Computed values

bare Mo(110) surface versus a methylated amorphous SiO₂ surface used to model SiOCH, with 2.8 Si-CH₃ and 1.4 OH per nm², initial uptake of MoO2Cl2 after the inhibitor bis(dimethylamino)dimethylsilane (100 Pa; a full layer wherever it stays), precursor at 10 Pa by transition-state theory on r²SCAN+rVV10 (no better than guessing on published processes) (remark: this method missed its lab check on sticking probabilities; first steps on ideal surfaces, not a film's selectivity; one patch of a glass that a learned potential made; the slab may have a lower form; this approach missed its lab check on selectivity; uptake on Mo(110) is rough) => log10 of the uptake rate ratio of Mo(110) to SiOCH at 250 °C 10.1, log10 of the uptake rate ratio of Mo(110) to SiOCH at 400 °C 8.8, log10 of the uptake rate ratio of Mo(110) to SiOCH at 550 °C 7.9